According to LAK with a full core hole on r²SCAN geometries, an O atom (neighbours Zn at 1.96 Å (which has 4 O), In at 2.17 Å (5 O), In at 2.18 Å (6 O), In at 2.27 Å (5 O)) in amorphous InGaZnO4 of low density (4.75 g/cm³) (defect-free, quenched sample 8, 1 eV broadening, energy scale calibrated to ZnO's measured peak) (remark: not checked against measurements; a learned potential made the glass) has a σ_peak (O K-edge absorption, 1st of 3 peaks) of 0.93 Mb, an O K-edge XAS peak cross-section (peak 2 of 3) of 0.78 Mb and an O K-edge XANES intensity at the top of peak 3 of 3 (as a cross section) of 0.76 Mb.

According to LAK with a full core hole on r²SCAN geometries, an O atom (neighbours Ga at 1.87 Å (which has 4 O), Zn at 1.92 Å (4 O), In at 2.21 Å (6 O)) in amorphous In-Ga-Zn oxide (In:Ga:Zn = 1:4:1) (defect-free, quenched sample 1, 1 eV broadening, energy scale calibrated to ZnO's measured peak) (remark: not checked against measurements; a learned potential made the glass) has a σ_peak (O K-edge absorption, 1st of 3 peaks) of 1.08 Mb, an O K-edge XAS peak cross-section (peak 2 of 3) of 0.78 Mb and an O K-edge XANES intensity at the top of peak 3 of 3 (as a cross section) of 0.41 Mb.

At the LAK with a full core hole on r²SCAN geometries level, an O atom (neighbours Ga at 1.84 Å (which has 4 O), Ga at 1.97 Å (4 O), In at 2.20 Å (5 O), In at 2.29 Å (6 O)) in amorphous 2:3:1 indium-gallium-zinc oxide (sample 6, generated by quenching, no defect introduced, smeared by 1 eV, energy axis anchored to the peak position measured for ZnO) (remark: not checked against measurements; a learned potential made the glass) shows a σ_peak (O K-edge absorption, 1st of 3 peaks) of 1.21 Mb, an O K-edge XAS peak cross-section (peak 2 of 3) of 1.17 Mb and an O K-edge XANES intensity at the top of peak 3 of 3 (as a cross section) of 0.40 Mb.